First-principles data

* LaPtGaN (P4/nmm, No. 129): PET-OMAD-S (machine-learned potential) VRH shear modulus G 28.92 GPa, VRH Young's modulus 81.06 GPa, C11 145.0 GPa, C12 135.0 GPa, C13 111.2 GPa, C33 249.4 GPa
* Ge2C (I-4m2, No. 119): GFN1-xTB (tight binding) mean atomic volume 16.1 Å^3/atom
* Lu10CuAu (I4/mmm, No. 139), [001] axis strained uniaxially by +1.2%: SOGGA mean atomic volume 25.2 Å^3/atom
* InAl4P3As2 (Imm2, No. 44): r2SCAN m_h* (harmonic average over directions) 0.326 m_e